DFT results

## Ni(PF3)2 on Ni-terminated δ-Ni2Si(100), axes b < a < c
RPBE//rev-vdW-DF2 results
remark: the same calculation in rev-vdW-DF2 missed its lab check; some starts fell apart, so it may be short-lived
formation energy relative to Ni(s), HF(g), PH3(g) and H2(g): -3.23 eV

## zinc blende aluminum monophosphide (space group F-43m), Cl substituting for P (Cl(P)), charge +2, no free-carrier scattering, 1e20 defects/cm³
HSE06 (partly with r2SCAN force constants) + T-matrix and Boltzmann transport results
remark: the same calculation in r2SCAN missed its lab check on dopants that give free carriers; the defect's scattering is probably a little low
lattice thermal conductivity κL at room temperature including only the force-constant perturbation of the defect: 51.0 W/(m·K)

## boron monophosphide (space group F-43m), 30° Shockley partials, Burgers vector 1/6⟨112⟩, line along ⟨110⟩, glide plane (111), core structure: glide set, with its core atoms paired along the line, dipole array with cores 15 Å apart
r2SCAN results
remark: not checked against measurements
lower end of the bond-angle range at the P core: 92 degrees
maximum bond angle at the P core: 123 degrees
minimum relative change in atomic Voronoi volume at the P core, relative to bulk: -5.1 %
upper limit of the per-atom Voronoi volume change with respect to the perfect crystal, P core: 10.0 %

## [SbCl(OH)5]⁻ dissolved in water, octahedral, singlet
ωB97M-V/SMD//B3LYP-D4 with no outer waters results
WBO(Sb–Cl): 0.52
minimum Sb–OH Wiberg bond order: 0.57
maximum antimony–hydroxide bond order (Wiberg): 0.59

## wurtzite GaN (space group P63mc), Cu on Ga's site, charge 0, spin 1, about Cs symmetry, nucleus: Ga with 4 N at 1.94 to 1.96 Å, 3.18 Å from the atom with the most spin
HSE06 results
⁶⁹Ga quadrupole coupling constant: 6.32 MHz
EFG asymmetry (Vxx − Vyy)/Vzz: 0.58
Voronoi atomic spin population ρ: 0.003 electrons
local s-channel spin population (PAW-sphere projection): -0.002 electrons
spin-up minus spin-down p occupation in the atom's PAW sphere: -0.001 electrons
Nd↑ − Nd↓ in the atom's PAW sphere: 0.005 electrons

## H on O's site in a stack of amorphous Al2O3 between TiN(001) electrodes, 1.9 Å from the electrode's outer plane at interface 1, at a site bonded to 3 Al + 1 Ti, 8.6×10¹³ per cm²
HSE06 results
remark: one site in one model; includes another atom's leaving its site; includes a wider rearrangement of the stack; another form of the defect shifts it differently; only its sign was checked against measurements
shift in electron barrier height (positive if the EWF increases): 0.17 eV

## N on O's site in amorphous Ga2O3, at an O site originally bonded to Ga at 1.83 Å, Ga at 1.93 Å, Ga at 1.95 Å
HISS results
remark: a learned potential made the glass; not checked against measurements, and a related check on crystals missed; a single hole may be bound too weakly; one site in one model
Ec − ε(0/+): 1.97 eV
Ec − ε(−/0): 2.15 eV
ε(0/+) − Ev: 2.75 eV
ε(−/0) − Ev: 2.57 eV

## Si2N2O (space group Cmc21), vacancy of N next to a vacancy of Si, charge 0, spin 1/2, about C1 symmetry, nucleus: N with 2 Si at 1.71 to 1.72 Å, with the most spin
PBEsol on HSE06 geometries results
a_iso(¹⁴N): 18.7 MHz
nitrogen-14 anisotropic hyperfine parameter (A∥ − a)/2: 34.4 MHz
quadrupolar coupling constant CQ for nitrogen-14: 4.66 MHz
Voronoi atomic spin population ρ: 0.754 electrons

## clean Cu2O(111) slab, Cl atom (bonded to Cu of the surface) of the adsorbed product of the step HfCl4 → HfCl3* + Cl*, coverage 0.81 per nm²
r2SCAN on r2SCAN+rVV10 geometries results
remark: another termination may be more stable; the surface is metastable, as it has a lower form; the product may have lower forms
initial-state Bader charge of Cl (no core hole): -0.55 e

## amorphous SiO2 with 4.1 OH per nm², O atom (in C2H4O; bonded to C, and to Si of the surface; accepting an H bond from O) of reacted MeCHO (inserted into a surface Si-O bond), coverage 0.69 per nm²
r2SCAN ΔSCF on r2SCAN+rVV10 geometries results
remark: its lab check passed, but had no case like this; one small patch, and a learned potential made the glass; the surface is metastable, as it has a lower form; other products may be lower
oxygen 1s ionisation energy referred to the adsorbate-free surface's vacuum level after calibration against a single measured line: 538.38 eV
EB(O 1s) − EB(substrate O 1s): 0.17 eV
initial-state contribution to the O 1s core-level shift relative to the substrate peak: 0.23 eV
relaxation contribution to the O 1s chemical shift with respect to the substrate peak: -0.06 eV

## CHCCCH adsorbed on the Ru (10-15) facet
detailed balance with unit sticking on rev-vdW-DF2 results
remark: this method missed its lab check on binding energies
log10 of the desorption rate constant in s⁻¹ at 200 °C: -34.7
log10 of the desorption rate constant in s⁻¹ at 300 °C: -25.5
log10 of the desorption rate constant in s⁻¹ at 400 °C: -19.1

## I-covered Ir(111) at a coverage of 5.2 I atoms/nm², starting from the clean surface, reaction I(g) → I(surface), 0.76 nm² cell
rev-vdW-DF2//r2SCAN+rVV10 results
remark: r2SCAN+rVV10 missed its lab check
integral reaction energy at this coverage, averaged from zero coverage: -2.95 eV

## zinc blende Ge0.5Si0.5, Sn substituting for Ge (Sn(Ge)), ordered model, neutral, 1e20 defects/cm³
HSE06 (partly with r2SCAN force constants) + T-matrix and Boltzmann transport results
remark: the same calculation in r2SCAN missed its lab check; the real, disordered material conducts heat much less well
κ_lat(200 K): 107 W/(m·K)
κ_lat(400 K): 58.8 W/(m·K)
κ_lat(600 K): 42.3 W/(m·K)

## bare W(110), reaction HfCp2Me2 → Hf(C5H5)2Me* + Me* (HfCp2Me2 = bis(cyclopentadienyl)dimethylhafnium) at a full inhibitor layer of trimethoxy(propyl)silane (bound by Si(nPr)(OMe)3 → SiC5H13O2* + CH2O* + ½ H2; 2.0 per nm²), less one molecule per cell,, 1.48 nm² cell, gas at 10 Pa
transition-state theory on rev-vdW-DF2//r2SCAN+rVV10 results
remark: not checked against measurements; from a constrained structure, not a true saddle; the product can fall back, so it assumes a further step that takes 1 s; the reference layer relaxed to a lower form; the true top may be higher; with estimated vibrations
log10(r_net / s⁻¹) per site at 150 °C, competing reactions neglected: -9.4
log10(r_net / s⁻¹) per site at 250 °C, competing reactions neglected: -7.8
log10(r_net / s⁻¹) per site at 350 °C, competing reactions neglected: -8.9

## indium zinc oxide (amorphous, 1 In per 2 Zn), O atom (bonded to 1 In and 2 Zn; to 1 In and 3 Zn without the defect; 1.70 Å from the defect) at an O vacancy holding two H (charge +2; as one H on metal and a hydroxyl; the missing O was bonded to 2 In and 2 Zn; nearest metals Zn at 1.9 Å, In at 2.0 Å, In at 2.3 Å, Zn at 3.0 Å and Zn at 3.5 Å)
r2SCAN results
remark: such values missed their lab check; a learned potential made the glass
¹⁷O QCC (C_Q): 4.60 MHz
electric-field-gradient (EFG) asymmetry η: 0.40

## Sr_Hf–V_O complex at the 180° (010) domain wall in orthorhombic Pca2_1 HfO2, with the tetragonal pattern kept and the polar layers in register, charge 0, defect at (0, 0, 0) and (0.25, -0.25, 0.25) of the non-polar parent's cell, 3-fold O site, one defect per 53 Å² of wall
r2SCAN+rVV10 results
remark: the defect changes its form as the wall passes
shortest bond length of Sr at its most favorable position at the domain wall: 2.35 angstrom
Bader charge on Sr at the lowest-energy domain-wall site: 1.60 e
min. Sr bond length (preferred domain): 2.37 angstrom
AIM charge of Sr (Bader partitioning) in the domain of lowest energy: 1.59 e

## dissociation of gaseous RhFCl2⁺ into RhCl2 and F⁺
ωB97M-V//ωB97X-D3(BJ) results
remark: not checked against measurements; a ground state's spin is unsure
dissociation energy at 0 K: 9.51 eV

## tetragonal ZrO2:Ge (P42/nmc, Ge at 6.25% of cations), clamped to the polar phase's (001) plane at +2% biaxial strain, in its own lowest orientation, one quasi-random Zr30Ge2O64 cell
r2SCAN+rVV10 results
remark: the tetragonal cell is distorted, and is tetragonal only on average
average Born effective charge of Ge: 3.99 e
average Born effective charge of Zr: 5.29 e
average Born effective charge of O: -2.60 e

## amorphous HfO2 surface with OH at an areal density of 6.7 nm⁻², surface O atom (bonded to 2 Hf, and to Hf of the adsorbate; 0.9 Å below the adsorbate-free surface's top heavy atom) beside reacted HfCp(NMe2)3 (split into C9H17HfN2 (on O) and C2H7N (with H from the slab, with no bond to the surface)), coverage 0.84 per nm²
r2SCAN on r2SCAN+rVV10 geometries results
remark: one small patch, and a learned potential made the glass; other products may be lower
initial-state Bader charge of O (no core hole): -1.32 e
atoms-in-molecules (AIM) charge on O with the core vacancy present and its charge counted: -0.80 e

## (0001) surface of 4H-SiC with H adsorbed on the remaining sites, reaction CH3* + H* → CH4(g) (recombinative desorption) at two neighbouring top atoms (Si-CH3 and Si-H), 0.98 nm² cell
rev-vdW-DF2//r2SCAN+rVV10 results
remark: not checked against measurements; includes a rearrangement after desorption
desorption energy of the gas-phase product: -0.02 eV

## monoclinic zirconium(IV) oxide (space group P21/c), Ru substituting for Zr (Ru(Zr)), net spin 3 μB at charge +1 and 2 μB at charge 0
DD-r2SCAN results
remark: such values missed their lab check
structural relaxation energy of the q = +1 state from the atomic positions of the q = 0 state: 0.83 eV
Huang–Rhys factor S for relaxation in charge state +1 from the geometry of charge state 0: 15
effective vibrational energy ħΩ of the charge +1 state along the +1/0 configuration coordinate: 47 meV
structural relaxation energy of the q = 0 state from the atomic positions of the q = +1 state: 0.87 eV
Huang–Rhys factor S for relaxation in charge state 0 from the geometry of charge state +1: 16
effective vibrational energy ħΩ of the charge 0 state along the +1/0 configuration coordinate: 48 meV

## bare C54-TiSi2(001), C atom (bonded to 3 H and Al, and to Ti of the surface; one of 2 alike) of intact adsorbed AlMe2(OiPr), coverage 0.64 per nm²
r2SCAN ΔSCF on r2SCAN+rVV10 geometries results
remark: not checked against measurements; the thin slab distorts; the surface is metastable, as it has a lower form; a bond of the surface opens
C 1s binding energy shift relative to C bonded to 3 H and Al in gas-phase dimethylaluminum isopropoxide, after adding the work function of the adsorbate-free surface: -1.70 eV
initial-state part of the C 1s shift (relative to C bonded to 3 H and Al in gaseous AlMe2(OiPr), after adding the adsorbate-free surface's work function): 0.89 eV
final-state (screening) part of the C 1s shift (relative to C bonded to 3 H and Al in gaseous AlMe2(OiPr), after adding the adsorbate-free surface's work function): -2.59 eV

## a parallel bilayer of MoSi2N4 in AbBcBbA BcCaCcB stacking, sites lettered from the bottom, anions in capitals, doped by two symmetric gates, carriers at 300 K, atoms held fixed, steps are vacuum above minus below, each extrapolated to the plane midway between the outermost atoms
rev-vdW-DF2 results
remark: the same calculation in r2SCAN+rVV10 missed its lab check
potential jump when doped with 3×10¹³ e⁻/cm²: 18.9 mV

## the reaction TaCp(CO)3* → TaCp(CO)2* + CO* on Al-terminated Al3Ta(110)
RPBE//rev-vdW-DF2 results
activation energy from the adsorbed reactant: 0.95 eV